La6Al2CO (Fm-3m, cubic) by DFT (r2SCAN) → average DOS within approximately ±0.4 eV of the Fermi level 0.517 states/eV per atom, G_Hill 42.45 GPa, polycrystalline Young's modulus (Hill) 104.6 GPa, ω_max(Γ) of the simulation cell 389.5 cm⁻¹, ν_VRH 0.232, polycrystalline longitudinal sound velocity 4.642 km/s
V3Zn6Al2Ga (C2/m), -2.25% biaxial strain in the (001) plane by hybrid DFT (HSE06) → average DOS within approximately ±0.4 eV of the Fermi level 0.226 states/eV per atom, strain energy E_s 13.16 meV/atom, mean in-plane stress (negative in compression) -7.167 GPa
IrRhPt10 intermetallic (C2/m, monoclinic), +4.5% (001) biaxial strain, out-of-plane dimension fixed by DFT (LDA) → average DOS within approximately ±0.4 eV of the Fermi level 1.710 states/eV per atom
V6C3N2 (C2/m, monoclinic), in the Ti6C3N2 lattice by DFT-PBEsol → average DOS within approximately ±0.4 eV of the Fermi level 0.688 states/eV per atom
W2Ti2S7Se (P3m1, trigonal), biaxial ε_∥ = +1.5%, (0001) plane by DFT (LDA) → average DOS within approximately ±0.4 eV of the Fermi level 0.311 states/eV per atom
TiSn3Se8 (titanium tin selenide) (P2/m, monoclinic), under uniaxial strain of +3.6% in the [100] direction, other dimensions fixed by DFT (r2SCAN) → average DOS within approximately ±0.4 eV of the Fermi level 0.234 states/eV per atom
ZrWSn2Se4S4 (P-1, triclinic) by AM05 → average DOS within approximately ±0.4 eV of the Fermi level 0.442 states/eV per atom
FeIr3 (P4/mmm) by TM → average DOS within approximately ±0.4 eV of the Fermi level 1.026 states/eV per atom, maximum site-projected spin moment 2.659 Bohr magnetons
Zr5ScC3 (zirconium scandium carbide) (Cm, monoclinic) by hybrid DFT (HSE06) → average DOS within approximately ±0.4 eV of the Fermi level 0.335 states/eV per atom, ω_max(Γ) of the simulation cell 596.3 cm⁻¹, E_mix (ref. Sc2C and Zr2C, both R-3m) -5.135 meV/atom
Y6In2GaP3 (yttrium indium gallium phosphide) (C2/m, monoclinic), biaxial ε_∥ = +0.5%, (010) plane by DFT (LDA) → average DOS within approximately ±0.4 eV of the Fermi level 0.518 states/eV per atom
La3Y3Bi3Te2Se (Cm, monoclinic), 3 GPa by DFT-PBEsol → average DOS within approximately ±0.4 eV of the Fermi level 0.453 states/eV per atom
Zr6Ti4ZnAg intermetallic (I4/mmm, tetragonal) by DFT (r2SCAN) → average DOS within approximately ±0.4 eV of the Fermi level 1.103 states/eV per atom